Calculated properties

When a C_N center in LaN2 (I4/mmm) (6.25% C-doped) is calculated with DFT-PBEsol, the electronic density of states near the Fermi level (within about 0.4 eV) is 0.553 states/eV per atom. We ran PET-MAD-S 1.6 (machine-learned potential) on a V_Ge^{0} center (site 5 of 6) in Ge5Si2 (Imm2) (28-atom supercell, Ge-rich conditions) and found that its defect formation energy is 2.84 eV. We ran MACE-MPA-0 (machine-learned potential) on GeSi3VW (P4mm) and found that its average volume per atom is 13.6 Å³/atom. We ran DFT-PBEsol on AgGaMg2Se4 (I-42m) and found that its Debye characteristic temperature from elastic data is 217.7 K. We ran DFT-PBEsol on Hg2MgTe3(100) surface (Cmc2_1) (20.6 Å thick) and found that its ionisation energy is 5.23 eV. We ran DFT-r2SCAN on Ag3Cu(10-10) surface (P6_3/mmc) (9.7 Å thick) and found that its workfunction is 4.36 eV. We ran r2SCAN+SOC on a neutral Zn vacancy (site 4 of 5) in La2Zn7Ga (P-4m2) (30-atom cell) and found that its electronic density of states near the Fermi level (within about 0.4 eV) is 0.578 states/eV per atom. We ran PET-MAD-S 1.6 (machine-learned potential) on Ca3Ge2La (Pmc2_1) and found that its formation energy is -0.73 eV atom⁻¹. When CoGe3Pd3Zr2 (Amm2) is calculated with DFT-r2SCAN, the length of lattice vector a is 3.995 angstrom, the b is 10.65 angstrom, the c-axis lattice parameter is 6.791 angstrom, the mass per unit volume is 8.950 g/cm^3, the avg. NN distance rNN is 2.580 angstrom and the mean separation ⟨d⟩ between palladium and its 10 closest neighbors is 2.756 angstrom. We ran DFT-HSE06 on a Cu_Cd center in AsCa2CdSb (Cmc2_1) (1-in-6 replacement) and found that its calculated widest gap in the density of states around EF is 1.140 eV and its calculated E_gap (HOMO-LUMO) is 0.000 eV. We ran DFT-PBEsol on Te4VZr2(001) surface (C2/m) (12.1 Å thick) and found that its calculated energy band gap is 0.00 eV. We ran r2SCAN+D3(BJ) on Li3O4Os(010) surface (C2/m) (7.2 Å thick) (remark: not the ground state) and found that its magnetic moment is 0.14 μB per atom.